Calculated properties

According to r2SCAN + SOC, positive charge carriers (holes) in HP-KB3O5 (C2/c, No. 15) (remark: The holes are so heavy that they may hop rather than move in bands, which the calculation assumes) has a maximum PF/τ at 300 K of 7.4 ×10¹⁰ W/(m K² s), a maximum PF/τ at 600 K of 8.5 ×10¹⁰ W/(m K² s) and a maximum PF/τ at 900 K of 8.4 ×10¹⁰ W/(m K² s).

According to r2SCAN + SOC, negative charge carriers (e⁻) in BaY2Si3O10 (P2_1/m, No. 11) has a maximum PF/τ at 300 K of 2.8 ×10¹⁰ W/(m K² s), a maximum PF/τ at 600 K of 7.7 ×10¹⁰ W/(m K² s) and a maximum PF/τ at 900 K of 12 ×10¹⁰ W/(m K² s).

At the HSE06 + SOC level, negative charge carriers (e⁻) in Na2SrP4O12 (P4/nbm, No. 125) shows a maximum PF/τ at 300 K of 3.0 ×10¹⁰ W/(m K² s), a maximum PF/τ at 600 K of 8.2 ×10¹⁰ W/(m K² s) and a maximum PF/τ at 900 K of 16 ×10¹⁰ W/(m K² s).

At the r2SCAN + SOC level, negative charge carriers (e⁻) in Ba2SrBi2 (Cmc2_1, No. 36) (remark: The undoped crystal's own electrons and holes change the coefficient by 10 μV/K or more up to 10¹⁸ per cm³ at 900 K, and the second set's often at heavier doping and lower temperature too. Those values hang on the gap, and on giving electrons and holes the same relaxation time. r2SCAN usually makes a gap too narrow. HSE06 gives these bands a gap of 0.88 eV) shows a (PF/τ)_max (300 K, abs(S) ≥ 100 μV/K) of 2.8 ×10¹⁰ W/(m K² s) and a (PF/τ)_max (600 K, abs(S) ≥ 100 μV/K) of 7.8 ×10¹⁰ W/(m K² s).

At the HSE06 + SOC level, electrons in La2AgCuO2S2 (P-4m2) shows a maximum PF/τ at 300 K of 2.4 ×10¹⁰ W/(m K² s), a maximum PF/τ at 600 K of 6.3 ×10¹⁰ W/(m K² s) and a maximum PF/τ at 900 K of 10 ×10¹⁰ W/(m K² s).

At the HSE06 + SOC level, positive charge carriers (holes) in Ag2MgSnTe4 (I-4, No. 82) shows a maximum PF/τ at 300 K of 5.6 ×10¹⁰ W/(m K² s), a maximum PF/τ at 600 K of 17 ×10¹⁰ W/(m K² s) and a maximum PF/τ at 900 K of 32 ×10¹⁰ W/(m K² s).

At the r2SCAN + SOC level, positive charge carriers (holes) in K2NiAs2 (Cmcm, No. 63) (remark: The undoped crystal's own electrons and holes change the coefficient by 10 μV/K or more up to 10¹⁸ per cm³ at 300 K, up to 10²⁰ at 600 K and up to 10²⁰ at 900 K, and the second set's often at heavier doping and lower temperature too. Those values, of which some even have their sign reversed, hang on the gap, and on giving electrons and holes the same relaxation time. r2SCAN usually makes a gap too narrow. HSE06 gives these bands a gap of 1.41 eV) shows a maximum PF/τ at 300 K of 21 ×10¹⁰ W/(m K² s), a maximum PF/τ at 600 K of 26 ×10¹⁰ W/(m K² s) and a maximum PF/τ at 900 K of 24 ×10¹⁰ W/(m K² s).

According to HSE06 + SOC, negative charge carriers (e⁻) in SeS2 (C2, No. 5) has a (PF/τ)_max (300 K, abs(S) ≥ 100 μV/K) of 9.8 ×10¹⁰ W/(m K² s).

At the HSE06 + SOC level, negative charge carriers (e⁻) in Ca5Ge2N6 (C2/c, No. 15) shows a maximum PF/τ at 300 K of 2.3 ×10¹⁰ W/(m K² s), a maximum PF/τ at 600 K of 6.3 ×10¹⁰ W/(m K² s) and a maximum PF/τ at 900 K of 11 ×10¹⁰ W/(m K² s).

According to HSE06 + SOC, negative charge carriers (e⁻) in C8H6CdCl2N4 (Cmcm, No. 63) has a maximum PF/τ at 300 K of 7.5 ×10¹⁰ W/(m K² s), a maximum PF/τ at 600 K of 11 ×10¹⁰ W/(m K² s) and a maximum PF/τ at 900 K of 13 ×10¹⁰ W/(m K² s).

According to HSE06 + SOC, negative charge carriers (e⁻) in Ba3Sc2O6 (I4/mmm, No. 139) has a maximum PF/τ at 300 K of 5.6 ×10¹⁰ W/(m K² s), a maximum PF/τ at 600 K of 11 ×10¹⁰ W/(m K² s) and a maximum PF/τ at 900 K of 16 ×10¹⁰ W/(m K² s).

At the r2SCAN + SOC level, electrons in MgSiAsP (I212121) shows a (PF/τ)_max (300 K, abs(S) ≥ 100 μV/K) of 2.6 ×10¹⁰ W/(m K² s), a (PF/τ)_max (600 K, abs(S) ≥ 100 μV/K) of 17 ×10¹⁰ W/(m K² s) and a (PF/τ)_max (900 K, abs(S) ≥ 100 μV/K) of 35 ×10¹⁰ W/(m K² s).